First-principles data

r²SCAN, from the Fermi surface run on Ta₃SeS₈ (#11) finished: mean plasma frequency = 5.08 eV
r²SCAN, for the best-conducting or the mean polarisation run on HfZr (#187) (remark: above a zero of ε1 at 0.56 eV that is too damped to count) finished: energy of the lowest plasmon for the best-conducting or the mean polarisation = 9.31 eV
r²SCAN+rVV10 run on U₅Mo (#183) finished: formation energy = 0.18 eV/atom
r²SCAN+rVV10 run on Sr₄SnTe₅ (#164) finished: volume = 36.3 Å³/atom
HSE06 run on SnICl (#62), carriers: electrons finished: electron mass in HSE06, in the lightest direction = 0.26 mₑ, electron mass in HSE06, in the heaviest direction = 2.39 mₑ, assured density-of-states mass of the electrons in HSE06 = 1.41 mₑ, complexity factor of the electrons in HSE06 = 4.4, assured complexity factor of the electrons in HSE06 = 4.4, least vertical distance from the electrons' band to the next, near its edge, in HSE06 = 0.00 eV
r2SCAN run on Cu₂₁OTe₁₆ (#1) finished: width of the hyperbolic range of photon energy = 0.00 eV, chroma C* = 11, lightness L* = 54, redness a* = 4, yellowness b* = -10, least plasma energy over polarisations = 1.61 eV
HSE06 run on Mn₂GeTe₄ (#62) finished: calculated band gap = 0.15 eV
r2SCAN run on CsLaSiO₄ (#19) finished: net magnetic moment = 0.00 μB/atom